DFT results

* RbErO2 [R-3m], (11-20) surface, 3.4 Å film: HISS total magnetic moment per atom 0.75 Bohr magnetons per atom
* Pd6SrSi4 [P-6m2, No. 187], Ag_Pd (12-fold site), 1 out of 18: HSE mean density of states in a window of roughly ±0.4 eV centred on EF 0.314 states/eV per atom
* CoSb2-type rhodium diphosphide: LDA heat of formation -0.77 eV atom⁻¹
* SnIn [I4_1/amd, No. 141], (110)-oriented surface, film thickness 6.9 Å: GGA-PBEsol surface energy σ 0.42 J/m2
* Pd8V2As [P-1, No. 2], Au_Pd (next to 1 As), 1 out of 24: optPBE-vdW mean density of states in a window of roughly ±0.4 eV centred on EF 0.867 states/eV per atom
* FePd7 [I4/mmm]: GGA-PBEsol unit-cell edge length a 3.854 angstrom, c lattice constant 15.39 angstrom
* Zn2Rh4HfMg [P4/mmm, No. 123], neutral V_Hf, 32-site supercell, all Δμ = 0 relative to the elemental phases: vdW-DF3-opt1 formation enthalpy 5.23 eV
* filled skutterudite SnCo4Sb12, neutral V_Sb, 34-site supercell, all Δμ = 0 relative to the elemental phases: HSE (remark: doubtful: it includes the strain energy of another functional's geometry) formation enthalpy -0.99 eV
* magnesium azide [Fddd, No. 70]: B1WC calculated E_gap 5.55 eV
* Gd2CuO4 [I4/mmm], (100) surface, 7.7 Å film: HSE largest local spin magnetic moment μ_spin 6.851 Bohr magnetons
* La2OSe2 [Cmc21], (100) surface, 8.3 Å film: HISS+SOC calculated E_gap 2.95 eV
* hafnium oxide [P4_2/nmc, No. 137], (100)-oriented surface, film thickness 8.9 Å: PET-OMat-S+D3(BJ) (machine-learned potential) (remark: doubtful: the cell's symmetry or starting geometry may have kept it from a lower structure) surface energy σ 1.85 J/m2
* C40 molybdenum disilicide, Br_Si, 1 out of 18: PET-MAD-S 1.6 (machine-learned potential) ΔE_sub 4.13 eV
* CoTi [Cmcm, No. 63], (001)-oriented surface, film thickness 7.9 Å: r²SCAN mean density of states in a window of roughly ±0.2 eV centred on EF 0.814 states/eV per atom
* Al4CdSb3AsSe [Pm, No. 6]: B1WC (remark: doubtful: it includes the strain energy of another functional's geometry) energy of mixing ΔE_mix (reference states: CdAl4As4Se and CdAl4Sb4Se, both in space group R3m) 14.66 meV/atom
* WTa4C2N3 [Cm, No. 8], neutral V_Ta (next to 4 C and 2 N), calculated in a cell of 30 atoms: GGA-PBEsol mean density of states in a window of roughly ±0.4 eV centred on EF 0.340 states/eV per atom
* Mg2PdSn2 [I41/amd], (001) surface, 4.9 Å film: N12 surface energy σ 0.86 J/m2
* InSc3O [R-3m, No. 166], P_O, 1 out of 7: MACE-MPA-0 (machine-learned potential) ΔE_sub 4.16 eV
* AgCsCl2, (001) thin film, thickness t ≈ 11 Å: HSE06@PBE ionization potential (IP) 6.58 eV
* AlCu2Ca [R-3m, No. 166]: HISS mean density of states in a window of roughly ±0.4 eV centred on EF 0.329 states/eV per atom
* AlCuCo [P2_1/m, No. 11], (100)-oriented surface, film thickness 7.7 Å: HSE03 (remark: doubtful: it includes the strain energy of another functional's geometry) surface energy σ 1.75 J/m2
* Li2CsSb [Pmmn, No. 59], (100)-oriented surface, film thickness 19.1 Å: LDA electron affinity 2.29 eV
* B1 yttrium nitride, F_N, 1 out of 16: BEEF-vdW calculated largest Eg near the Fermi energy 0.311 eV, calculated gap between the highest occupied and lowest unoccupied levels 0.000 eV [measured: undoped YN (Fm-3m): band gap 1.5 eV]
* rocksaline MoMgN2, Fe_Mo, 1 out of 8: r²SCAN+rVV10 (remark: doubtful: the moment doesn't fit the electron count, so bands are partly filled on this k-mesh) net magnetic moment of the simulation cell (spin only) 2.12 Bohr magnetons, largest local spin magnetic moment μ_spin 3.156 Bohr magnetons